Q: What does r²SCAN+rVV10 give for a (110) slab of CsCl-type RuTi (10.8 Å thick)?
A: The E_vac − EF is 4.68 eV.

Q: What does DFT-PBEsol give for a (11-20) slab of hexagonal CuIr (space group P-6m2) (8.0 Å thick)?
A: The E_vac − EF is 4.70 eV.

Task: estimate the DFT (LDA) result for a (010) slab of Al2Ti (around 12 angstroms thick, outermost aluminum swapped out for iridium).
Answer: E_vac − EF 4.43 eV

Task: estimate the DFT (LDA) result for a (110) slab of gamma-AlTi (6.0 Å thick).
Answer: E_vac − EF 4.16 eV

Q: What does PBE+D3(BJ) give for a nanosheet of orthorhombic Cu2TeS2Se2 (space group Fmm2) (2L) (remark: doubtful)?
A: The E_vac − EF is 5.29 eV.

Task: estimate the DFT-PBEsol result for a (001) slab of monoclinic ordered RuGe0.5Si0.5 (space group P2_1) (14.5 Å thick).
Answer: E_vac − EF 4.66 eV

Task: estimate the DFT-r2SCAN result for a (10-10) slab of C14 Co2Ta (12.2 Å thick).
Answer: E_vac − EF 4.31 eV

Q: What does vdW-DF-C09 give for a nanosheet of monoclinic VLuS6 (space group Pm) (2L) (remark: doubtful)?
A: The E_vac − EF is 4.81 eV.

Q: What does DFT-PBE give for a (110) slab of cubic CdCu2Zr (space group Fm-3m) (4.5 Å thick)?
A: The E_vac − EF is 4.20 eV.

Q: What does DFT (LDA) give for a sheet of ZrSnS4 (space group C2/m) (3 layers)?
A: The E_vac − EF is 6.46 eV.

Q: What does DFT-r2SCAN give for a (010) slab of monoclinic NiPtGeSi (space group P2_1/m) (3.5 Å thick)?
A: The E_vac − EF is 4.68 eV.

Task: estimate the WC result for a sheet of HfSeTe.
Answer: E_vac − EF 4.83 eV